At the detailed balance with unit sticking on r2SCAN+rVV10//rev-vdW-DF2 level, RuCp2 adsorbed on Ru(0001) (remark: the same calculation in rev-vdW-DF2 missed its lab check on binding energies) shows a log10 of the thermal desorption rate constant k_des in s⁻¹ at 200 °C of 0.6, a log10 of the thermal desorption rate constant k_des in s⁻¹ at 300 °C of 3.3 and a log10 of the thermal desorption rate constant k_des in s⁻¹ at 400 °C of 5.1.

At the detailed balance with unit sticking on RPBE//rev-vdW-DF2 level, Al(CH3)2F adspecies on the Al termination of RuAl(100) (remark: the same calculation in rev-vdW-DF2 missed its lab check on binding energies) shows a log10 of the thermal desorption rate constant k_des in s⁻¹ at 200 °C of 7.6, a log10 of the thermal desorption rate constant k_des in s⁻¹ at 300 °C of 9.5 and a log10 of the thermal desorption rate constant k_des in s⁻¹ at 400 °C of 10.8.

According to detailed balance with unit sticking on rev-vdW-DF2, AlCl adsorbed on Al/Ir-terminated IrAl(110) (remark: this method missed its lab check on binding energies) has a log10 of the thermal desorption rate constant k_des in s⁻¹ at 200 °C of -18.6, a log10 of the thermal desorption rate constant k_des in s⁻¹ at 300 °C of -12.6 and a log10 of the thermal desorption rate constant k_des in s⁻¹ at 400 °C of -8.4.

At the detailed balance with unit sticking on optB88-vdW//rev-vdW-DF2 level, Al(acac)(CH3)2 adsorbed on Mo(110) (acac: acetylacetonate) (remark: the same calculation in rev-vdW-DF2 missed its lab check on binding energies; some starts fell apart, so it may be short-lived) shows a log10 of the thermal desorption rate constant k_des in s⁻¹ at 200 °C of -10.7, a log10 of the thermal desorption rate constant k_des in s⁻¹ at 300 °C of -5.2 and a log10 of the thermal desorption rate constant k_des in s⁻¹ at 400 °C of -1.4.

At the detailed balance with unit sticking on optB88-vdW//rev-vdW-DF2 level, Al(C2H5)2Cp adsorbed on Al/Co-terminated CoAl(110) (remark: the same calculation in rev-vdW-DF2 missed its lab check on binding energies) shows a log10 of the thermal desorption rate constant k_des in s⁻¹ at 200 °C of -8.9, a log10 of the thermal desorption rate constant k_des in s⁻¹ at 300 °C of -3.7 and a log10 of the thermal desorption rate constant k_des in s⁻¹ at 400 °C of -0.1.

According to detailed balance with unit sticking on rev-vdW-DF2, adsorbed WF3 on W(110) (remark: this method missed its lab check on binding energies) has a log10 of the thermal desorption rate constant k_des in s⁻¹ at 200 °C of -38.9, a log10 of the thermal desorption rate constant k_des in s⁻¹ at 300 °C of -29.0 and a log10 of the thermal desorption rate constant k_des in s⁻¹ at 400 °C of -22.0.

According to detailed balance with unit sticking on RPBE//rev-vdW-DF2, CH2CNH adspecies on the Si termination of TaSi2(10-12) (remark: the same calculation in rev-vdW-DF2 missed its lab check on binding energies) has a log10 of the thermal desorption rate constant k_des in s⁻¹ at 200 °C of 4.4, a log10 of the thermal desorption rate constant k_des in s⁻¹ at 300 °C of 6.9 and a log10 of the thermal desorption rate constant k_des in s⁻¹ at 400 °C of 8.6.

According to detailed balance with unit sticking on rev-vdW-DF2, Ta(N(CH3)2)5 adsorbed on N-terminated ε-TaN(10-11) (remark: this method missed its lab check on binding energies; some starts fell apart, so it may be short-lived) has a log10 of the thermal desorption rate constant k_des in s⁻¹ at 200 °C of -4.4, a log10 of the thermal desorption rate constant k_des in s⁻¹ at 300 °C of 0.4 and a log10 of the thermal desorption rate constant k_des in s⁻¹ at 400 °C of 3.8.

According to detailed balance with unit sticking on r2SCAN+rVV10//rev-vdW-DF2, IrI3 adsorbed on Ir(111) (remark: the same calculation in rev-vdW-DF2 missed its lab check on binding energies) has a log10 of the thermal desorption rate constant k_des in s⁻¹ at 200 °C of -51.1, a log10 of the thermal desorption rate constant k_des in s⁻¹ at 300 °C of -39.0 and a log10 of the thermal desorption rate constant k_des in s⁻¹ at 400 °C of -30.4.

According to detailed balance with unit sticking on r2SCAN+rVV10//rev-vdW-DF2, HMe-amd adsorbed on Si-terminated CoSi2(111) (HMe-amd: N,N'-dimethylacetamidine) (remark: the same calculation in rev-vdW-DF2 missed its lab check on binding energies) has a log10 of the thermal desorption rate constant k_des in s⁻¹ at 200 °C of 0.3, a log10 of the thermal desorption rate constant k_des in s⁻¹ at 300 °C of 3.4 and a log10 of the thermal desorption rate constant k_des in s⁻¹ at 400 °C of 5.5.

According to detailed balance with unit sticking on RPBE//rev-vdW-DF2, AlH2F adsorbed on Al-terminated Al3Ta(110) (remark: the same calculation in rev-vdW-DF2 missed its lab check on binding energies) has a log10 of the thermal desorption rate constant k_des in s⁻¹ at 200 °C of 1.1, a log10 of the thermal desorption rate constant k_des in s⁻¹ at 300 °C of 3.9 and a log10 of the thermal desorption rate constant k_des in s⁻¹ at 400 °C of 5.8.

At the detailed balance with unit sticking on r2SCAN+rVV10//rev-vdW-DF2 level, N2* on Al/Ni-terminated NiAl(110) (remark: the same calculation in rev-vdW-DF2 missed its lab check on binding energies) shows a log10 of the thermal desorption rate constant k_des in s⁻¹ at 200 °C of 13.2, a log10 of the thermal desorption rate constant k_des in s⁻¹ at 300 °C of 13.5 and a log10 of the thermal desorption rate constant k_des in s⁻¹ at 400 °C of 13.7.

According to detailed balance with unit sticking on rev-vdW-DF2, HMe-amd adsorbed on Ni/Si-terminated NiSi(111) (HMe-amd: N,N'-dimethylacetamidine) (remark: this method missed its lab check on binding energies) has a log10 of the thermal desorption rate constant k_des in s⁻¹ at 200 °C of -5.5, a log10 of the thermal desorption rate constant k_des in s⁻¹ at 300 °C of -1.1 and a log10 of the thermal desorption rate constant k_des in s⁻¹ at 400 °C of 2.0.

At the detailed balance with unit sticking on rev-vdW-DF2 level, Zn(C2H5)(acac)/Co(0001) (acac: acetylacetonate) (remark: this method missed its lab check on binding energies; a bond is so stretched that an adsorbate may be little more than its pieces; some starts fell apart, so it may be short-lived) shows a log10 of the thermal desorption rate constant k_des in s⁻¹ at 200 °C of 0.4, a log10 of the thermal desorption rate constant k_des in s⁻¹ at 300 °C of 3.7 and a log10 of the thermal desorption rate constant k_des in s⁻¹ at 400 °C of 5.9.

At the detailed balance with unit sticking on r2SCAN+rVV10//rev-vdW-DF2 level, surface-bound MoO2Cl on (10-11)-oriented hexagonal MoSi2 with silicon termination (remark: the same calculation in rev-vdW-DF2 missed its lab check on binding energies) shows a log10 of the thermal desorption rate constant k_des in s⁻¹ at 200 °C of -34.6, a log10 of the thermal desorption rate constant k_des in s⁻¹ at 300 °C of -25.3 and a log10 of the thermal desorption rate constant k_des in s⁻¹ at 400 °C of -18.8.

According to detailed balance with unit sticking on r2SCAN+rVV10//rev-vdW-DF2, CpH adsorbed on Si-terminated Mo3Si(110) (remark: the same calculation in rev-vdW-DF2 missed its lab check on binding energies) has a log10 of the thermal desorption rate constant k_des in s⁻¹ at 200 °C of 3.7, a log10 of the thermal desorption rate constant k_des in s⁻¹ at 300 °C of 6.3 and a log10 of the thermal desorption rate constant k_des in s⁻¹ at 400 °C of 8.1.